Task: estimate the r2SCAN result for Sc1 Zr3 (Pmm2, #25).
Answer: electronic DOS at the Fermi energy 0.71 per eV per atom

Task: estimate the r2SCAN result for Y4Co3Ga16 (P4/mmm).
Answer: electronic DOS at the Fermi energy 0.16 per eV per atom

Task: estimate the r2SCAN result for Fe1 Rh2 W1 (I4/mmm, #139).
Answer: electronic DOS at the Fermi energy 0.58 per eV per atom

Q: What does r2SCAN give for TaPd3Au4 (C2/m)?
A: The electronic DOS at the Fermi energy is 0.47 per eV per atom.

Q: What does r2SCAN give for Sr3Pd7Cu2 (R-3m)?
A: The electronic DOS at the Fermi energy is 0.35 per eV per atom.

Q: What does r2SCAN give for Cu1 Nb1 Ta1 Te4 (Pm, #6)?
A: The electronic DOS at the Fermi energy is 0.43 per eV per atom.

Task: estimate the r2SCAN result for Pb2 Pt3 Se2 (Cmcm, #63).
Answer: electronic DOS at the Fermi energy 0.20 per eV per atom

Task: estimate the r2SCAN result for B1 Ge3 Ta5 (P63/mcm, #193).
Answer: electronic DOS at the Fermi energy 0.43 per eV per atom

Task: estimate the r2SCAN result for Cu1 Pt2 Sr2 (Immm, #71).
Answer: electronic DOS at the Fermi energy 0.31 per eV per atom

Q: What does r2SCAN give for Zr4Cu3As8 (P-4m2)?
A: The electronic DOS at the Fermi energy is 0.32 per eV per atom.

Q: What does r2SCAN give for Co1 Ni5 Pd2 (Immm, #71)?
A: The electronic DOS at the Fermi energy is 0.87 per eV per atom.

Q: What does r²SCAN+U+rVV10 give for Ag2 Cl8 Ni1 Rb3 (P-3m1, #164)?
A: The electronic DOS at the Fermi energy is 0.17 per eV per atom.